compound  space group  system  theory  remark  isotropic part of the ⁴⁷Ti hyperfine tensor [MHz]  dipolar hyperfine constant T for ⁴⁷Ti (A∥ = a_iso + 2T) [MHz]
HfO2  Pca21  Al on Hf's site next to Ti on Hf's site, charge 0, spin 1/2, about C1 symmetry, nucleus: Ti with 7 O at 1.84 to 2.70 Å, part of the defect, 2.7 Å from the atom with the most spin  HSE06  transition-metal guests' couplings missed their lab check; a lower, rearranged state exists; the electron may be partly the host's own  1.03  -0.08
anatase (titanium dioxide)  -  N incorporated on the O sublattice next to F incorporated on the O sublattice, charge +1, spin 1/2, about Cs symmetry, nucleus: Ti with 4 O at 1.85 to 1.93 Å, 1 N at 2.00 Å and 1 F at 2.26 Å, 2.0 Å from the atom with the most spin  r2SCAN on HSE06 geometries  this charge is never the stable one; in a test radical the isotropic part was over 25% off the all-electron value  7.49  0.25